Simulation summary

ZrCl<sub>4</sub> on an a-SiO<sub>2</sub> slab with a surface density of 4.1 F per nm² (coverage 0.69 per nm², intact) was studied in RPBE-D3//r2SCAN+rVV10 (remark: not checked against measurements; one small patch, and a learned potential made the glass; the surface is metastable, as it has a lower form), where its E<sub>ad</sub> (negative values indicate attraction to the surface) equals -0.45 eV.